amorphous indium gallium zinc oxide with an atomic ratio of In:Ga:Zn = 10:1:1, O atom (bonded to 4 In; 3.19 Å from the defect) at interstitial H (charge -1; as a hydroxyl; nearest metals In at 2.4 Å, In at 2.5 Å, In at 2.6 Å, In at 2.7 Å and In at 2.9 Å); DFT-r2SCAN (remark: such values missed their lab check; a learned potential made the glass; the structure isn't a minimum in HSE06; it may ionize in a larger cell; metals trap two of the electrons, and in HSE06 such forms are almost never as stable as charge +1; includes a lasting rearrangement of the glass); ¹⁷O NMR quadrupolar coupling parameter C_Q: 3.42 MHz; quadrupolar asymmetry: 0.39
charge-compensated Sm-doped tetragonal ZrO2 (P42/nmc) with Sm on 12.5% of cation sites and vacancies on 3.12% of O sites, zero pressure, one Zr28Sm4O62 SQS; DFT (LDA) (remark: not checked against measurements; the cell is held, and may deform if free); orientationally averaged ε∞: 5.43
bare Cu(111), Cl atom (bonded to Al) of intact adsorbed AlCl, coverage 1.14 per nm²; RPBE ΔSCF on r2SCAN+rVV10 geometries (remark: its lab check passed, but had no case like this); Cl 2p3/2 core-electron binding energy (CEBE) from EF on a scale anchored to one measured line: 199.10 eV
β-Si3N4(0001) with 6.0 OH and 6.0 NH per nm², carrying the product of Ru(dmbd)(CO)3 → Ru(dmbd)(CO)2* + CO, reaction Ru(dmbd)(CO)2* + H2 → Ru(dmbd)(CO)2(H2) (which leaves the surface), 1.50 nm² periodic slab model; r2SCAN+rVV10 (remark: the saddle may be that of another motion; the slab has a lower form); dTS(Ru–H) of the bond formed in the reaction: 2.31 Å; dTS(Ru–O) of the bond cleaved in the reaction: 3.07 Å; TS imaginary frequency (lower bound): 51 cm⁻¹; zero-point correction to the TS energy referenced to the separated reactants: 0.06 eV
a-InGaZnO4, Ga atom (bonded to 4 O; 3.05 Å from the defect) at interstitial H (charge -1; as H on metal; nearest metals Ga at 1.8 Å, In at 2.0 Å, Ga at 2.9 Å, In at 2.9 Å and In at 3.0 Å); DFT-r2SCAN (remark: not checked against measurements; a learned potential made the glass; usually not the lowest form at this charge; without the cell's charged background, about 0.2 eV higher per unit of positive charge; with the core hole its sign may differ); initial-state Ga 1s core-level binding energy shift relative to the Ga average in the defect-free film: 0.00 eV; Ga 1s binding energy shift without final-state effects, relative to the same atom in the absence of the defect: 0.08 eV
reaction CH3* → CH2* + H* on Al-terminated θ-CuAl2(001) precovered with 4.1 CH3 per nm², periodic surface cell of 1.46 square nanometres; optB88-vdW//rev-vdW-DF2 (remark: the same calculation in rev-vdW-DF2 missed its lab check on clean surfaces' barriers; the surface itself rearranges); intrinsic activation energy of the surface step, from the adsorbed reactant: 1.53 eV; activation energy of the reverse reaction from the separately adsorbed products: 1.73 eV; ETS(covered) − ETS(clean), both relative to the gas phase: -0.02 eV
dissociation of adsorbed Ru(C2H5)F4 into Ru(C2H4)F4* and H* on Al-terminated RuAl(100); r2SCAN+rVV10//rev-vdW-DF2 (remark: this method puts whole depositions too far uphill); reaction energy at infinite separation of the adsorbed species: 0.04 eV
Ag (Fm-3m), F trapped at a vacancy, F next to 12 Ag; DFT-r2SCAN (remark: rough, from a coarse k-mesh); relaxation volume ΔV_rel: -5.5 Å3
a free-standing (011) film of 8 cation layers cut from polar orthorhombic (Pca21) Hf0.5Zr0.5O2, polar axis c, Hf and Zr in alternate planes, at +1.5% biaxial strain, bare, faces named by its polarization as cut; r2SCAN+rVV10 (remark: not checked against measurements; the film left that phase as it relaxed, and what it became depends on the search); bond length averaged over cation layer 7 counting inward from the face toward which the polarization points: 2.138 Å; bond length averaged over cation layer 8 counting inward from the face toward which the polarization points: 2.115 Å
Si–Si bond hydrolysis by liquid water at the (100)-like Si(OH)F-Si edge site of the H-terminated Si10 cage cluster, model with 3 extra explicit waters, reacting directly in pure water without forming an adduct; B3LYP-D4/C-PCM (remark: this method missed its lab check); Gibbs free energy rise ΔG (25 °C, between the two barrier-defining points of ωB97M-V): 93.6 kJ mol⁻¹
ferroelectric orthorhombic hafnium oxide, C at the O position, lowest-energy structure taken separately for each charge; DFT-r2SCAN (remark: not checked against measurements); charge-state -2 relaxation volume, Fermi level pinned to the valence band edge: 8.4 Å3; relaxation volume at charge -2, Fermi level at the bottom of the conduction band: 4.8 Å3; formation energy shift per percent of tensile biaxial (001) strain, q = -2, at EF = EV: -123 meV/%; formation energy change per unit tensile strain under [100] uniaxial stress, q = -2, EF at the valence band maximum: 7 meV/%
amorphous indium gallium zinc oxide with an atomic ratio of In:Ga:Zn = 3:1:2, In atom (with a share of the trapped electrons; neighbours O at 2.00, 2.25 and 2.39 Å; nearest metal In at 2.85 Å; 1.54 Å from the defect) at an O vacancy (charge 0; the missing O was bonded to 2 In, 1 Ga and 1 Zn; nearest metals In at 1.5 Å, In at 1.7 Å, Ga at 2.3 Å, Zn at 2.9 Å and Ga at 3.4 Å); LAK ΔSCF on r2SCAN geometries (remark: not checked against measurements; a learned potential made the glass; includes a lasting rearrangement of the glass); EB(In 3d) − ⟨EB(In 3d, defect-free film)⟩: -0.22 eV